Q: What does HSE06 (partly with r²SCAN force constants) + T-matrix and Boltzmann transport give for Zn-site As in ZnInGaO<sub>4</sub> in No. 160 (ordered host, 1×10²⁰ defects per cm³ in charge state +3, at 300 K, within the RTA, excluding free-carrier scattering) (remark: the same calculation in r2SCAN missed its lab check on dopants that give free carriers; the defect's scattering is probably a little low; the real, disordered material conducts heat much less well)?
A: The vibrational frequency below which modes carry 50% of the phonon heat flux is 1.3 THz and the mean free path below which phonons carry 50% of the heat is 310 nm.

Q: What does r²SCAN on r²SCAN+rVV10 geometries give for an unsupported (001) thin film of I41/amd anatase TiO<sub>2</sub> with a thickness of 6 metal-atom layers (2×2 surface unit cell, area 57 Å², H<sub>2</sub>O adsorbed on both sides, 8 on each) (remark: not checked against measurements; some molecules are loosely bound and turn easily; sensitive to the arrangement of H)?
A: The abs. face-to-face vacuum-level offset is 0.00 eV.